Calculated properties

M-phase (P21/c) HfO2 (-111) film with 6 layers of metal ions and vacuum on both sides, clean surfaces, 2 Dy substituting for Hf and 1 O vacancy per 44 Å² cell, dopants in the subsurface (second) cation layer
functional: r²SCAN+rVV10
remark: not checked against measurements
solution energy (taking up bixbyite Dy2O3 and giving off monoclinic HfO2): 0.482 eV per Dy
change in the vacuum level difference across the slab relative to the undoped slab (surface closer to the dopants minus surface farther away): -0.06 eV